PdAlO2 (R-3m) / PBEsol / room-temperature resistivity: 3.4 μΩ cm
Ca4TeSeF4 (Cmmm), +3% biaxial strain in the (001) plane, other dimensions held / r2SCAN / lowest zone-center optical phonon frequency (negative if imaginary): 45.52 cm^-1
Lu2S3 (Fddd) / PET-OMat-S (machine-learned potential) / cell volume per atom: 24.3 Å^3/atom
V2Ni3O8 (P-1) / CHGNet 0.3.0 (machine-learned potential) / G_H: 16.36 GPa / VRH-averaged elastic modulus E: 43.59 GPa / Poisson's ratio from the Hill-averaged bulk and shear moduli: 0.332 / speed of sound (longitudinal, polycrystalline): 3.956 km s⁻¹ / transverse elastic wave velocity in the polycrystal: 1.984 km s⁻¹ / θ_D from elastic constants: 285.6 K
SO2 (P212121), +3% shear strain between [001] and [010] / HSE06+D3 / calculated minimum direct energy gap: 4.775 eV / strain energy per atom: 0.322 meV/atom / shear stress τ: 0.192 GPa
fcc Cu, +5.4% shear strain between [001] and [110] / r2SCAN / average nearest-neighbor distance ⟨d_NN⟩: 2.482 Å / shortest Cu–neighbor distance in the first coordination shell: 2.482 Å / d_max from Cu to its first coordination shell: 2.578 Å
CdNa2GeS4 (I-42m) / PBEsol / total (electronic + ionic) dielectric constant: 14.3
ordered Ga0.5Al1.5BP3 (P3m1) / r2SCAN+D3(BJ) / cell volume per atom: 17.3 Å^3/atom
BeZn4S4Te (R3m), -3.6% uniaxial strain along [11-20] / HSE06 / calculated E_gap: 0.82 eV
SnSb3 (Pmm2) / r2SCAN / unit-cell parameter a: 4.300 Å / lattice constant b: 6.081 Å / lattice parameter c: 4.658 Å / density: 6.599 g cm⁻³ / average nearest-neighbor distance ⟨d_NN⟩: 2.915 Å / average distance from Sb to its 6 nearest neighbors: 3.140 Å
ordered Ga0.5Al0.5BAsP (Pm) / HSE06 / mean nearest-neighbour (NN) separation for phosphorus: 2.051 Å / mean nearest-neighbour (NN) separation for arsenic: 2.128 Å
YLiSTe (P3m1) / PBEsol / total (electronic + ionic) dielectric constant: 12.3
Ta3Ge2Sn (P3m1) / PET-OMat-S (machine-learned potential) (remark: without LO-TO splitting) / ω_max(Γ): 216 cm^-1
Co3IrSb4Te4 (R3) / HSE06 / density: 9.195 g cm⁻³ / average nearest-neighbor distance ⟨d_NN⟩: 2.577 Å / unit-cell parameter a: 8.885 Å / lattice parameter c: 10.83 Å / average distance from Ir to its 6 nearest neighbors: 2.644 Å / average distance from Co to its 6 nearest neighbors: 2.578 Å
AlInTe3 (P21/m) / SOGGA / cell volume per atom: 33.4 Å^3/atom
Nb2V (I4/mmm) / HISS / lowest zone-center optical phonon frequency (negative if imaginary): 137.1 cm^-1